Computed values

With HSE06+BSE, we obtain for BaPbBO3Br (P3) (+1.2% biaxial strain in the (0001) plane) an electron–hole binding energy of the lowest direct excitonic state of 1.047 eV, a lowest bright exciton energy of 4.312 eV and a RI at 589 nm (incl. excitons) of 1.997.
Calculations on CsNaSeF6 (P312) (-1% biaxial strain in the (0001) plane) with HSE06+BSE yield an electron–hole binding energy of the lowest direct excitonic state of 2.467 eV, a lowest bright exciton energy of 3.424 eV and a RI at 589 nm (incl. excitons) of 1.634.
Calculations on YLuTa$_2$O$_8$ (C2, no. 5) with HSE06+BSE (remark: doubtful) yield an electron–hole binding energy of the lowest direct excitonic state of 0.841 eV, a lowest bright exciton energy of 5.345 eV and a RI at 589 nm (incl. excitons) of 2.170.
With G0W0+BSE, we obtain for SiO$_2$ (Pnma, no. 62) an electron–hole binding energy of the lowest direct excitonic state of 0.958 eV, a lowest bright exciton energy of 7.538 eV and a RI at 589 nm (incl. excitons) of 1.593. In the lab, SiO2 (phase not stated) shows a refractive index of 1.54 (powder, filler pigment). In the lab, SiO2 (α-quartz, P3121) shows an exciton binding energy of 0.6 eV (single crystal, approximate, absorption edge minus first exciton peak).